According to rev-vdW-DF2, ReTiS4 [P-6m2] has a calculated density of 5.500 g/cc, an average distance from each atom to its closest neighbor of 2.415 Å, a unit-cell parameter a of 3.281 Å, a unit-cell parameter c of 11.74 Å and an average distance from the Ti site to its 6 nearest neighbors of 2.425 Å. In the lab, SiC (6H, P63mc) shows a hole mass of 1 m_e (p-type, Hall measurements). According to GFN1-xTB (tight binding), 14H-SiC [P3m1] (biaxially strained by -3% in the (10-10) plane) has a hole effective mass (harmonic mean over directions) of 1.043 m0, an elastic strain energy of 29.99 meV atom⁻¹ and a ⟨σ∥⟩ (tension positive) of -14.63 GPa. According to GGA-PBEsol, ZnCd4Se2Te3 [Imm2] has an E_form of -0.44 eV/atom. At the PET-MAD-S 1.6+D3(BJ) (machine-learned potential) level, W2SSe2Te [P3m1] (P3m1 order with 10% unlike pairs) shows a total energy with respect to the P3m1 configuration with 0% unlike-atom pairs of 2.017 meV atom⁻¹.